When gaseous SiMe3F is calculated with PBE0-D3(BJ), the dipole moment is 1.84 D, the HOMO level is -8.59 eV, the calculated ε_LUMO − ε_HOMO is 8.31 eV, the zero-point energy (ZPE) is 297.4 kJ mol⁻¹, the standard entropy S° at 298 K is 352 J/(mol K) and the wavenumber of the strongest IR-active mode in the harmonic approximation is 867 cm^-1.

We ran DFT (r2SCAN) on Si (space group Fd-3m) (under a constant hydrostatic pressure of 4 GPa, in tension along [111], other stresses relaxed, stress and strain counted from the hydrostatic state) and found that its lateral strain normal to both the tensile axis and [1-10] at 1% elongation is -0.2 %, its lateral strain normal to both the tensile axis and [1-10] at 2.5% elongation is -0.5 %, its lateral strain normal to both the tensile axis and [1-10] at 5% elongation is -0.9 %, its lateral strain normal to both the tensile axis and [1-10] at 7.5% elongation is -1.3 %, its lateral strain normal to both the tensile axis and [1-10] at 10% elongation is -1.6 % and its lateral strain normal to both the tensile axis and [1-10] at 12.5% elongation is -1.8 %.

We ran transition-state theory on rev-vdW-DF2//r2SCAN+rVV10 on the reaction O-H* + Hf(MeCp)2Me2 → O-Hf(MeCp)2Me* + CH4 (Hf(MeCp)2Me2 = dimethylbis(methylcyclopentadienyl)hafnium) on methyl-functionalized amorphous SiO2 (model of SiOCH) with 2.8 Si-CH3/nm² and 1.4 OH/nm² (1.45 nm² cell, gas at 10 Pa) (remark: this method missed its lab check on sticking probabilities; one patch of a glass that a learned potential made; the slab may have a lower form) and found that its log10(net TOF / s⁻¹) at 150 °C, without competing reactions is 0.6, its log10(net TOF / s⁻¹) at 250 °C, without competing reactions is 0.0, its log10(net TOF / s⁻¹) at 350 °C, without competing reactions is -0.4 and its log10(net TOF / s⁻¹) at 450 °C, without competing reactions is -0.7.

When AsGaIn≡As• near Al2O3 on As-terminated In0.5Ga0.5As(001) (1.4 Å into the In0.5Ga0.5As from interface 2, the lower As-terminated (001) face of In0.5Ga0.5As against Al2O3, total charge 0, reaction: As-H → bare As + H in a nearby bond) is calculated with HSE06 + transition-state theory with a kT/h prefactor (remark: one path at one site in one model; the bonds that change differ from those named; not checked against measurements), the decadic logarithm of the ZPVE-corrected rate constant of the reverse reaction in s⁻¹ at 125 °C is -5.1 and the decadic logarithm of the ZPVE-corrected rate constant of the reverse reaction in s⁻¹ at 400 °C is 2.5.

When the reaction Ta((CH3)3CN)(N(CH3)2)3(NH3)* → Ta((CH3)3CN)(N(CH3)2)3(NH2)* + H* on N-terminated ε-TaN(10-11) is calculated with r2SCAN+rVV10//rev-vdW-DF2 (remark: this method puts whole depositions too far uphill), the reaction energy E_rxn, non-interacting separate adsorbates is -1.85 eV.

When the 11 O atoms (those within 4 Å of the defect) at an O vacancy holding one H (charge +1; as H on metal; the missing O was bonded to 1 In and 2 Ga; nearest metals Ga at 1.8 Å, In at 2.0 Å, Ga at 2.7 Å, Zn at 3.2 Å and In at 3.3 Å) in amorphous mixed oxide of indium, gallium and zinc in the atomic proportions 2:1:1 is calculated with DFT (r2SCAN) (remark: not checked against measurements; a learned potential made the glass; without the cell's charged background, about 0.2 eV higher per unit of positive charge), the mean O 1s binding energy shift in the initial-state approximation, relative to the same atoms without the defect is 0.02 eV.

We ran PBE0-D3(BJ)//ωB97X-D3(BJ) on gaseous AsH2Et (name: ethylarsine) and found that its vertical ionization potential is 9.30 eV and its ionization energy (adiabatic) is 8.71 eV.

When the barium palladium phosphide BaPd2P2 (space group P4/mmm) (r2SCAN structure) is calculated with r2SCAN+SOC, the ρ₀λ product along a (constant mean free path approximation) is 18.5 ×10⁻¹⁶ Ω m², the ρ₀λ product along c (constant mean free path approximation) is 37.5 ×10⁻¹⁶ Ω m² and the ρλ (constant λ, from direction-averaged σ) is 22.2 ×10⁻¹⁶ Ω m².

When the H_i–Vac_In pair in bixbyite In2O3 (space group Ia-3) (charge -2, on the In site with 6 O at 2.13 to 2.23 Å, atom: In with 6 O at 2.08 to 2.26 Å, 3.3 Å from the defect) is calculated with PBEsol ΔSCF on r2SCAN geometries (remark: such values missed their lab check, which had only other elements), the ΔEB(In 3d) relative to the same site in the perfect lattice is -0.94 eV and the In 3d BE shift referenced to the mean over In sites in the pristine host is -0.98 eV.

We ran ωB97M-V//ωB97X-D3(BJ) on the gas-phase dissociation InMe2(tBu)⁺ → InMe2 + tBu⁺ (remark: not checked against measurements) and found that its dissociation energy D_0 is 1.79 eV.

We ran r2SCAN on r2SCAN+rVV10 geometries on a surface Al atom (bonded to 2 O, and to 2 F of the adsorbate; 0.9 Å above the adsorbate-free surface's top heavy atom) beside the adsorbed product of the step MoF6 → MoF5* + F* on clean α-Al2O3(0001) surface (coverage 0.73 per nm²) (remark: the product may have lower forms) and found that its initial-state Bader charge of Al (no core hole) is 2.51 e and its Bader charge of Al with the core hole (hole charge included) is 3.02 e.

We ran DFT (r2SCAN) on Rh (space group Fm-3m) (in tension along [110], other stresses relaxed) and found that its true tensile stress at 11.2% strain is 19.4 GPa and its true tensile stress at 12.5% strain is 18.5 GPa.

We ran r2SCAN+rVV10 on an unsupported (0001) nanosheet of 2 cation layers taken from the wurtzite polymorph of AlN (P6_3mc) (2×2 cell, with 3 × (OH⁻ added on the positive face and H⁺ added on the negative face) per 33 Å² cell, faces named by its polarization as cut) (remark: not checked against measurements; the film left that phase as it relaxed, and what it became depends on the search; the phase may yet survive in DFT; sensitive to the arrangement of H; the k-mesh can miss a band edge) and found that its ionisation energy EI on the P+ side is 4.89 eV, its ionization potential of the negatively polarized surface is 4.30 eV, its electron affinity χ of the positively poled surface is 1.71 eV, its P− surface electron affinity is 1.12 eV and its calculated energy band gap (counting any surface states) is 3.2 eV.

We ran RPBE//rev-vdW-DF2 on the elementary step NH3* + Cl* → NH2* + HCl* on hexagonal MoSi2(10-11) with Si termination (remark: the barrier may be too low, as DFT didn't follow the whole path) and found that its activation energy Ea (reference: reactants adsorbed separately) is 1.14 eV.

When an O atom (bonded to 3 Ga; 1.69 Å from the defect) at interstitial H (charge +1; as a hydroxyl; nearest metals Ga at 2.4 Å, Ga at 2.5 Å, Ga at 2.6 Å, Ga at 2.7 Å and Ga at 3.2 Å) in amorphous Ga2O3 is calculated with DFT (r2SCAN) (remark: such values missed their lab check; a learned potential made the glass), the ¹⁷O NMR quadrupolar coupling parameter C_Q is 4.73 MHz and the EFG tensor asymmetry is 0.61.

We ran ωB97X-D3(BJ) on an intermediate of the gas-phase ligand exchange Ti(N(CH3)2)2Cl2 + AlH3 → TiH(N(CH3)2)Cl2 + AlH2(N(CH3)2) (singlet, with both the old and the new bonds) and found that its S − S(separated reactants) at 298 K and 1 bar is -179.3 J/(mol K), its internuclear distance R(Ti–Al) of the additional bond between the two reactant fragments is 2.81 Å, its Mayer bond order for the additional inter-reactant Ti-Al bond is 0.23 and its Hirshfeld charge of the first reactant fragment is 0.11 e.

When the reaction C4H7O* + H2O → butanal + OH* at a full inhibitor layer of butanal (bound by butanal → C4H7O* + ½ H2; 4.0 per nm²) on bare W(110) surface (1.48 nm² cell, gas at 10 Pa) is calculated with transition-state theory on optB88-vdW//r2SCAN+rVV10 (remark: r2SCAN+rVV10 missed its lab check on layers' densities and losses; a higher saddle may lie on the way; other bonds change too; the loss may only thin the layer), the log10(net TOF / s⁻¹) at 150 °C, without competing reactions is -8.7, the log10(net TOF / s⁻¹) at 250 °C, without competing reactions is -7.0, the log10(net TOF / s⁻¹) at 350 °C, without competing reactions is -5.8 and the log10(net TOF / s⁻¹) at 450 °C, without competing reactions is -4.9.

We ran one-shot HSE06 on r2SCAN+rVV10 orbitals and geometries on an isolated slab with 5 metal-atom layers built from bulk P42/nmc ZrO2 in the (112) orientation (indexed on a 3.6 × 3.6 × 5.2 Å cell, bare, held to its symmetry) (remark: not checked against measurements; keeps its phase only while its symmetry is held) and found that its specific surface energy (mean of both faces) is 1.7 J/m² and its ΔE vs. bulk monoclinic (P21/c) is 859.2 meV per cation.

When the wet-etch step in which H2SO4 in water breaks the Zr-O bond of the ZrO2 cluster model Zr(OH)3-OZr(OH)3 (3 further explicit waters, etchant at 1 mol/L, its parts already together, a path on which the metal first binds the new group) is calculated with ωB97M-V/C-PCM//B3LYP-D4 (remark: this method missed its lab check; in ωB97M-V/SMD it lies below a neighboring minimum, so is no barrier from that side; includes the metal's uptake of water; the metal may hold too few waters; forms with a further bridge, which can be much lower, were left out), the relative free energy of the second transition structure (H transfer) at 25 °C, with the sum of the isolated reactants set to zero is -171.6 kJ mol⁻¹.

When the reaction Ru(dmpd)2 → C14H21Ru* + H* (by C-H scission; Ru(dmpd)2 = bis(2,4-dimethylpentadienyl)ruthenium) at a full inhibitor layer of butanethiol (bound by BuSH → C4H9S* + ½ H2; 5.7 per nm²), less one molecule per cell, on bare Ru(0001) (1.57 nm² cell, gas at 10 Pa) is calculated with transition-state theory on rev-vdW-DF2//r2SCAN+rVV10 (remark: not checked against measurements; a product has no bond to the surface, and might desorb; an unconfirmed saddle; with estimated vibrations), the log10(net TOF / s⁻¹) at 150 °C, without competing reactions is -31.7, the log10(net TOF / s⁻¹) at 250 °C, without competing reactions is -26.2 and the log10(net TOF / s⁻¹) at 350 °C, without competing reactions is -22.4.

We ran CCSD(T)//PBE0-D3(BJ) on the gas-phase reaction NbEt5 + NH3 → NbEt4(NH2) + C2H6 (remark: not checked against measurements) and found that its enthalpy of reaction at 298 K is -101.2 kJ mol⁻¹.

We ran scalar-relativistic ωB97M-V on a two-atom system of uncharged N and Nb in free space (lowest electronic state found, classical scattering by the repulsive part of the potential, by centre-of-mass energy) (remark: not checked against measurements) and found that its diffusion cross section at 100 eV is 2.45 Å², its diffusion cross section at 300 eV is 1.52 Å², its diffusion cross section at 1000 eV is 0.736 Å² and its diffusion cross section at 3000 eV is 0.326 Å².

We ran r2SCAN+rVV10 on a rearranged form of bare monoclinic HfO2(001), after replacing 5.7 O per nm² by S (1.05 nm² cell) (remark: a rebuilt layer, which a real surface needn't reach; from a provisional projection) and found that its average ICOHP of the S-Hf bonds for added S coordinated to 2 Hf is -5.15 eV and its avg. S-Hf bond order from ICOBI, added S on 2 Hf is 0.96.

When gaseous TiCp2Me2 is calculated with PBE0-D3(BJ), the dipole moment is 1.71 D, the HOMO level is -6.64 eV, the calculated ε_LUMO − ε_HOMO is 5.25 eV, the zero-point energy (ZPE) is 635.1 kJ mol⁻¹, the standard entropy S° at 298 K is 463 J/(mol K) and the wavenumber of the strongest IR-active mode in the harmonic approximation is 836 cm^-1.